Computed values

the gas-phase dissociative electron attachment e⁻ + Sc(tBu)Cl2 → Sc(tBu)Cl⁻ (rearranged) + Cl was studied in r2SCAN-D4//ωB97X-D3(BJ) (remark: not checked against measurements), where its thermochemical threshold energy at 0 K equals 4.52 eV.

Within rev-vdW-DF2, the band of the C-C stretch of CH3 bonded to C (mixed with the rock of CH3 bonded to C; the higher in wavenumber of 2 such; 3 modes per cell) at the reacting site after the step O-H* + Hf(OiPr)4 → O-Hf(OiPr)3* + iPrOH on hydroxylated α-cristobalite SiO2(101) (single silanols, 4.9 OH/nm²) (lateral cell size 1.6 nm²) (remark: not checked against measurements; the product may have lower forms) is found to have an infrared intensity (per cell, field normal to the surface) of 9.7 km/mol.

Within DFT-r2SCAN, the Ti-C pair (Ti on Co's site and interstitial C) in cubic cobalt (Fm-3m) (108-site cell, d_pair = 2.05 Å, 4 host neighbors in common, CN(C–Co) = 5) is found to have a shortest C-Co distance of 1.80 Å.

A Ga atom (bonded to 5 O; to 4 O without the defect; 3.12 Å from the defect) at an O vacancy holding one H (charge +1; as H on metal; the missing O was bonded to 2 Ga and 1 Zn; nearest metals Zn at 1.6 Å, Ga at 1.7 Å, Ga at 3.1 Å, Ga at 3.1 Å and Ga at 3.3 Å) in amorphous In-Ga-Zn oxide (In:Ga:Zn = 1:4:1) was studied in HSE06 on r2SCAN geometries (remark: such values missed their lab check; a learned potential made the glass), where its quadrupole coupling C_Q of ⁷¹Ga equals -11.8 MHz.

In_4 on bare Si(100)-p(2×2) featuring buckled surface dimers, no passivation (unreacted on the surface) was studied in DFT-PBEsol (remark: the same calculation in r2SCAN+rVV10 missed its lab check; the flat form isn't level), where its energy of the heaped or upright form less the flat-lying form equals 1.70 eV.

An O atom (neighbours Ga at 1.87 Å (which has 4 O), Zn at 1.89 Å (3 O), Zn at 1.99 Å (4 O), Zn at 2.37 Å (4 O); 2.66 Å from the defect) at an O vacancy (charge +2; the missing O was bonded to 1 Ga and 2 Zn; nearest metals Zn at 2.2 Å, Zn at 2.3 Å, Ga at 2.7 Å, Ga at 3.1 Å and Zn at 3.3 Å) in amorphous Ga-Zn oxide (Ga:Zn = 1:5) (1 eV broadening, energy scale calibrated to ZnO's measured peak) was studied in r2SCAN with a full core hole (remark: not checked against measurements; a learned potential made the glass; includes a lasting rearrangement of the glass), where its peak cross-section of the O K-edge absorption (1st of 2 peaks) equals 1.07 Mb and its peak cross-section of the O K-edge absorption (2nd of 2 peaks) equals 0.49 Mb.

Within a mean-field microkinetic model on optB88-vdW//rev-vdW-DF2 (worse than guessing on published processes), Cu thermal ALD on the Cu(111) surface with Cu(acac)2 as the precursor and Al(CH3)3 as the co-reactant (doses: 10 Pa for 2 s then 100 Pa for 10 s, with 5 s purges, acac: acetylacetonate) (remark: this model missed its lab check; the precursor already loosens a ligand as it lands; the model has no sink for the precursor's carbon, so any that stays limits growth; self-limited growth) is found to have a net Cu growth per cycle (100 °C) of 0.98 atoms/nm².

Within r2SCAN-D4//ωB97X-D3(BJ), the product complex of the gas-phase abstraction Ni(tmeda)Cl2 + Cl → Ni(CH3N(CH3)CH2CHN(CH3)CH3)Cl2 + HCl (doublet; tmeda: tetramethylethylenediamine) (remark: not checked against measurements; spin-contaminated) is found to have an enthalpy at 298 K relative to the separated reactants of -140.1 kJ/mol.

Within ωB97M-V/SMD//B3LYP-D4, aqueous-phase scission of the aluminum–nitrogen bond in Al(NH2)2(NH3)-NHAl(NH2)2(NH3) (a molecular model for AlN) by the HF2⁻ ion (3 additional explicit H₂O, etchant at 1 mol L⁻¹, path starting with binding of the new group at the metal center) (remark: this method missed its lab check; includes the metal's uptake of water; the metal may hold too few waters; forms with a further bridge, which can be much lower, were left out) is found to have an electronic energy of the reactant complex relative to the separated reactants of -315.7 kJ/mol, an electronic energy of the first transition state relative to the separated reactants (Al-F forms) of -289.3 kJ/mol, an electronic energy of the intermediate relative to the separated reactants (with the bond whole and a new group other than water on the metal) of -322.5 kJ/mol, an electronic energy of the second transition state relative to the separated reactants (Al-N breaks) of -276.0 kJ/mol and an electronic energy of the product complex relative to the separated reactants of -339.0 kJ/mol.

Within LAK on r2SCAN geometries, a Zn atom (bonded to 4 O; 2.46 Å from the defect) at interstitial H (charge -1; as H on metal; nearest metals Zn at 1.7 Å, Ga at 1.7 Å, Zn at 2.5 Å, Ga at 2.9 Å and Ga at 3.1 Å) in non-crystalline Ga-Zn oxide of metal composition Ga:Zn = 5:1 (remark: such values missed their lab check; a learned potential made the glass; usually not the lowest form at this charge) is found to have a quadrupole coupling C_Q of ⁶⁷Zn of 17.0 MHz.

Within LAK on r2SCAN geometries, an In atom (neighbours O at 2.15, 2.16, 2.19, 2.20, 2.33 and 2.60 Å; nearest metal Zn at 3.16 Å; 3.96 Å from the defect) at an O vacancy holding one H (charge 0; as H on metal; the missing O was bonded to 1 In, 1 Ga and 1 Zn; nearest metals In at 2.0 Å, Zn at 2.2 Å, Ga at 2.4 Å, Zn at 3.1 Å and Zn at 3.2 Å) in amorphous In-Ga-Zn oxide (In:Ga:Zn = 1:1:2) (remark: a learned potential made the glass; it may ionize in a larger cell; this form is never the stable one in HSE06) is found to have a net s spin on the atom (in its PAW sphere) of 0.005 electrons, a net p spin on the atom (in its PAW sphere) of 0.002 electrons and a net d spin on the atom (in its PAW sphere) of 0.000 electrons.

Within ωB97M-V/C-PCM//B3LYP-D4 with no outer waters and a literature proton hydration energy, the reaction [Sr(C6H5O7)(H2O)5]⁻(aq) ⇌ [Sr(C6H5O7)(OH)(H2O)4]²⁻(aq) + H⁺(aq) (ligand, in any protonation state: citrate) (remark: the same calculation in ωB97M-V/SMD missed its lab check) is found to have a pKa at 25 °C of 15.9.

Within harmonic transition-state theory on RPBE//rev-vdW-DF2, MoOF4* → MoF4* + O* on Mo(110) already carrying 14.3 × 10¹⁴ Al adatoms/cm² (simulation cell of 1.12 nm² in the surface plane) (remark: an adsorbed state may be short-lived; it may split as it lands; the barrier may be far too high, as the path may not begin at the reactant's lowest pose; the barrier may be far too high, as the top wasn't joined to the reactant; no saddle, as the path falls straight to the products; may be too fast, as any rise to the separated fragments isn't counted) is found to have a log10 of the forward rate constant in s⁻¹ (200 °C) of 5.1, a log10 of the forward rate constant in s⁻¹ (300 °C) of 6.3 and a log10 of the forward rate constant in s⁻¹ (400 °C) of 7.2.

Within DD-r2SCAN, a S dopant on a N site adjacent to a N vacancy in wurtzite gallium(III) nitride (P6_3mc) (most stable configuration of each charge state) (remark: not checked against measurements) is found to have a relaxation volume (charge +1, Fermi level at the valence band top) of 10.8 Å³, a relaxation volume (charge +1, Fermi level at the conduction band bottom) of 16.9 Å³, a slope of the formation energy with tensile biaxial strain in the (001) plane (charge +1, Fermi level at the valence band top) of -217 meV/%, a slope of the formation energy with tensile strain under uniaxial stress along [100] (charge +1, Fermi level at the valence band top, minimum over orientations) of -118 meV/% and a slope of the formation energy with tensile strain under uniaxial stress along [100] (charge +1, Fermi level at the valence band top, maximum over orientations) of -20 meV/%.

OH adsorbed on the Al-terminated Ni2Al3(10-11) surface was studied in rev-vdW-DF2, where its shortest bond from adsorbate O to surface Al equals 1.94 Å and its O-H bond length within the adsorbate equals 0.98 Å.

Within rev-vdW-DF2, Si-terminated RhSi(011) (MnP type) with subsurface interstitial O (cell axes ordered b < a < c, 5.1 atoms/nm² of O (4 per cell), weakest-bound adatom at its most stable site no deeper than 2.15 Å, remaining adatoms on the surface) is found to have a height of O above the clean surface's top atoms of -1.74 Å, a distance from O to the nearest Si of 1.73 Å, a distance from O to the nearest Rh of 2.12 Å, a distance from O to the nearest other O of the layer of 2.68 Å and a Bader charge of O of -1.46 e.

Within LAK on r2SCAN geometries, a Zn atom (neighbours O at 1.87, 1.94, 1.97 and 2.03 Å; nearest metal Zn at 2.77 Å; 3.44 Å from the defect) at an O vacancy (charge +2; the missing O was bonded to 1 In and 3 Zn; nearest metals Zn at 1.9 Å, Zn at 2.1 Å, In at 2.5 Å, Zn at 2.6 Å and Zn at 3.1 Å) in amorphous 2:1:3 indium-gallium-zinc oxide (remark: such values missed their lab check; a learned potential made the glass) is found to have a quadrupole coupling C_Q of ⁶⁷Zn of -17.1 MHz and a field-gradient asymmetry η of 0.33.

A surface Ge atom (bonded to 3 Ge, and to F of the adsorbate; 0.7 Å below the adsorbate-free surface's top heavy atom) beside intact adsorbed WF6 on Ge(100)-p(2×2) (clean, buckled dimers) (coverage 0.78 × 10¹⁴ cm⁻²) was studied in PBEsol ΔSCF on r2SCAN+rVV10 geometries (remark: its lab check passed, but had no case like this; partly dissociated, with a bond stretched by over 18%; a 3p hole stands in for the 3d one), where its core-level Ge 3d5/2 binding energy (from the vacuum level of the adsorbate-free surface, calibrated to one measured line) equals 34.23 eV and its core-level Ge 3d5/2 binding-energy shift (relative to the substrate's own line) equals 0.40 eV.

the reaction (CH3)2NNH2* → N(CH3)2* + NH2* on Rh(111) precovered with 7.9 NH per nm² (1.01 nm² cell) was studied in optB88-vdW//rev-vdW-DF2 (remark: the same calculation in rev-vdW-DF2 missed its lab check on clean surfaces' barriers; the layer rearranges into a higher form than its reference, and a lower one may exist; it binds differently on the clean surface), where its energy of the transition state less that on the clean surface, both relative to the gas equals 1.96 eV.

solid Al2(C8H15N2)2(Et)4 (C8H15N2 has SMILES CCC(C)N=C1CCC[N-]1) (molecular crystal, space group P21/c, 2 formula units per primitive cell) was studied in rev-vdW-DF2, where its lowest optical phonon wavenumber at Γ equals 30 cm-1.

Within RPBE on rescaled r2SCAN geometries, P trapped at a vacancy of Al in cubic cobalt aluminide (Pm-3m) (phosphorus with 8 Co and 6 Al in its coordination shell) (remark: not checked against measurements; run without spin, though r2SCAN would give the crystal moments; the small cell strains the interstitial, raising its energy) is found to have a binding energy of interstitial P to the vacancy (positive if they attract, without zero-point energy) of 7.10 eV and a binding energy of interstitial P to the vacancy (positive if they attract, with zero-point energy from r2SCAN) of 7.14 eV.

The O atom (of those within 4 Å) whose 1s level changes most at an O vacancy holding one H (charge +1) in non-crystalline In-Zn oxide of metal composition In:Zn = 1:3 was studied in r2SCAN ΔSCF (remark: not checked against measurements; a learned potential made the glass; some sites aren't minima in HSE06; some sites include a lasting rearrangement of the glass), where its scatter (1σ) of the core-level O 1s binding-energy shift (over 21 sites) equals 0.31 eV.

A Ga atom (bonded to 5 O at 1.86 to 1.96 Å) in non-crystalline In-Ga oxide of metal composition In:Ga = 1:2 (melt-quench model no. 8, without defects) was studied in r2SCAN with semicore states (remark: such values missed their lab check; a learned potential made the glass), where its quadrupole coupling C_Q of ⁷¹Ga equals 18.3 MHz.

Within DFT-r2SCAN, an interstitial vanadium atom in tetragonal Ti2CN (I4_1/amd) (chemically ordered alloy) is found to have a Bader charge of V of 1.12 e, a magnetic moment of V of 0 μB, a relaxation volume of 19.6 Å³, a shortest V-N distance of 1.82 Å, a shortest V-C distance of 1.86 Å and a shortest V-Ti distance of 1.96 Å.

Within RPBE//rev-vdW-DF2, the reaction SiH3CH3* → CH3* + SiH3* on Ni/Si-terminated NiSi(111) precovered with 1.9 dmap per nm² (1.54 nm² cell, dmap: 1-dimethylamino-2-propoxide) (remark: the layer has a lower arrangement that the search missed; a lower path, on which other bonds change too, may exist) is found to have a reverse activation barrier from the separately adsorbed products of 3.74 eV and an energy of the transition state relative to the gas-phase reactant of 2.85 eV.

Within optB88-vdW//rev-vdW-DF2, the reaction Mo(N(CH3)2)2* → Mo(CH3NCH2)(N(CH3)2)* + H* on Si-terminated Mo5Si3(110) (remark: the same calculation in rev-vdW-DF2 missed its lab check) is found to have an activation barrier from the adsorbed reactant of 0.64 eV.

Ni on Mg's site in MgO (Fm-3m) (charge +2, atom: O with 1 Ni at 1.93 Å and 5 Mg at 2.12 to 2.35 Å, 1.9 Å from the defect) was studied in r2SCAN ΔSCF (remark: such values missed their lab check), where its initial-state part of the O 1s shift (relative to the perfect crystal) equals 2.04 eV.

Within LAK on r2SCAN geometries, an O atom (neighbours Zn at 1.95 Å (which has 4 O), Zn at 1.98 Å (4 O), Zn at 2.01 Å (4 O), Zn at 2.02 Å (3 O); 3.26 Å from the defect) at an O vacancy (charge 0; the missing O was bonded to 4 Zn; nearest metals Zn at 1.5 Å, Zn at 1.6 Å, Zn at 1.9 Å, Zn at 2.2 Å and Zn at 3.1 Å) in non-crystalline Ga-Zn oxide of metal composition Ga:Zn = 1:2 (remark: such values missed their lab check; a learned potential made the glass) is found to have a quadrupole coupling C_Q of ¹⁷O of 3.23 MHz and a field-gradient asymmetry η of 0.86.

Within DFT-r2SCAN, amorphous W4N with one W atom replaced by Be (site-averaged) (remark: not checked against measurements; a learned potential made the glass) is found to have a substitution energy (against bulk Be and bulk W) of 0.13 eV.

A B dopant on a C site adjacent to an interstitial F atom in 4H-silicon carbide (4H phase, q = +2, C lattice site with 4 C–Si distances of 1.89 Å) was studied in DFT-r2SCAN (remark: such values missed their lab check; the frozen core may make Si's shifts 10 to 20% too large), where its initial-state Si 2p binding-energy shift from the perfect crystal (one atom 2.2 Å from the defect's centre) equals 1.86 eV, its initial-state Si 2p binding-energy shift from the perfect crystal (mean over 2 atoms 2.3 Å from the defect's centre) equals 0.12 eV, its initial-state Si 2p binding-energy shift from the perfect crystal (one atom 2.5 Å from the defect's centre) equals 1.82 eV, its initial-state Si 2p binding-energy shift from the perfect crystal (mean over 2 atoms 3.4 Å from the defect's centre) equals 0.80 eV and its initial-state Si 2p binding-energy shift from the perfect crystal (one atom 4.8 Å from the defect's centre) equals 1.00 eV.

Within DFT-HSE06, a F dopant on an O site adjacent to a N dopant on an O site in zircon (ZrSiO4) (charge -1, spin 1/2, about Cs symmetry, nucleus: Zr with 7 O at 2.15 to 2.32 Å and 1 F at 2.26 Å, with the most spin) (remark: hardly checked against measurements for such a metal; this charge is never the stable one; much of the isotropic part may be the PAW potential's error; the isotropic part is numerically unsure by about 3 MHz; the orbital term is left out, and may be large; the isotropic part lacks core polarization) is found to have an isotropic ⁹¹Zr hyperfine coupling a of 171 MHz.

Within DFT-r2SCAN, V migration by the interstitial mechanism in MoC (P-6m2) is found to have a Bader charge of V (at the transition state) of 0.78 e, a magnetic moment of V (at the transition state) of 0 μB, a relaxation volume (at the transition state) of 15.0 Å³, a shortest V-Mo distance (at the transition state) of 2.16 Å and a shortest V-C distance (at the transition state) of 2.19 Å.